Calculated properties

r2SCANh gives pyrite-type GeN2 (uniaxial strain ∥ [111]: -3%) an onset of strong absorption (10 per μm) of 5.035 eV, a reflectance at 589 nm of 17.90 %, a refractive index at 589 nm of 2.466, an extinction coefficient at 589 nm of 0.000, a refractive index at 193 nm of 3.150 and an extinction coefficient at 193 nm of 0.470.